Computed values

Task: estimate the hybrid DFT (HSE06) result for Pb$_3$Y$_2$MoO$_9$ (lead yttrium molybdenum oxide) (P-3m1).
Answer: crystal density 7.665 g cm⁻³, average nearest-neighbor distance 2.151 Å, a 6.044 Å, lattice parameter c 7.118 Å and average Pb-site bond length (12 nearest neighbors) 2.991 Å

Task: estimate the r2SCAN+rVV10 result for MoSnSe$_4$ (molybdenum tin selenide) (Imm2).
Answer: crystal density 5.981 g cm⁻³, average nearest-neighbor distance 2.606 Å, a 3.671 Å, b 5.383 Å, lattice parameter c 14.91 Å and average Mo-site bond length (8 nearest neighbors) 2.699 Å

Q: What does DFT (PBEsol) give for Nb$_2$Ti$_4$Co$_3$ intermetallic (P-3m1)?
A: The crystal density is 7.334 g cm⁻³, the average nearest-neighbor distance is 2.554 Å, the a is 4.292 Å, the lattice parameter c is 7.863 Å and the mean distance between the Co site and its first-shell neighbors is 2.739 Å.

Q: What does r2SCAN+rVV10 give for Sc$_2$Se$_2$Te (R3m)?
A: The crystal density is 4.836 g cm⁻³, the average nearest-neighbor distance is 2.736 Å, the a is 3.925 Å, the lattice parameter c is 28.99 Å and the average Sc-site bond length (6 nearest neighbors) is 2.782 Å.

Task: estimate the DFT (r2SCAN) result for LiSr2AgP2 (Amm2).
Answer: crystal density 4.274 g cm⁻³, average nearest-neighbor distance 2.756 Å, a 8.213 Å, b 8.770 Å and lattice parameter c 15.19 Å

Q: What does DFT (PBEsol) give for CrIn$_{12}$ intermetallic (Im-3) (remark: not the ground state)?
A: The crystal density is 7.594 g cm⁻³, the average nearest-neighbor distance is 3.074 Å, the a is 8.551 Å and the average In-site bond length (11 nearest neighbors) is 3.196 Å.

Q: What does DFT (PBEsol) give for MgCuSTe (P4/mmm)?
A: The crystal density is 5.302 g cm⁻³, the average nearest-neighbor distance is 2.615 Å, the a is 3.699 Å, the lattice parameter c is 5.666 Å and the average Cu-site bond length (6 nearest neighbors) is 2.688 Å.

Experimentally, AlSb (cubic, F-43m) has a density of 4.26 g/cm³ (298 K).
Q: What does DFT (PBEsol) give for AlSb (Cmcm)?
A: The crystal density is 5.388 g cm⁻³, the average nearest-neighbor distance is 2.802 Å, the a is 5.615 Å, the b is 6.269 Å, the lattice parameter c is 5.209 Å and the minimum nearest-neighbour distance for Al is 2.802 Å.

Q: What does hybrid DFT (HSE06) give for KBiSTe (P21/m)?
A: The crystal density is 5.292 g cm⁻³ and the average nearest-neighbor distance is 2.957 Å.

Task: estimate the DFT (r2SCAN) result for WOs$_2$Ga intermetallic (P4/mmm).
Answer: crystal density 18.29 g cm⁻³, average nearest-neighbor distance 2.637 Å, a 3.011 Å, lattice parameter c 6.352 Å and average Os-site bond length (14 nearest neighbors) 2.832 Å

Q: What does DFT (r2SCAN) give for Sn$_5$C$_4$O (R-3m)?
A: The crystal density is 7.822 g cm⁻³, the average nearest-neighbor distance is 2.337 Å, the a is 3.409 Å, the lattice parameter c is 41.61 Å and the average Sn-site bond length (6 nearest neighbors) is 2.412 Å.

Task: estimate the DFT (r2SCAN) result for Pd$_2$CoSn$_4$ intermetallic (C2/m).
Answer: crystal density 8.845 g cm⁻³, average nearest-neighbor distance 2.604 Å, a 13.18 Å, b 3.679 Å, lattice parameter c 6.532 Å and conventional unit cell angle β 117.7 degrees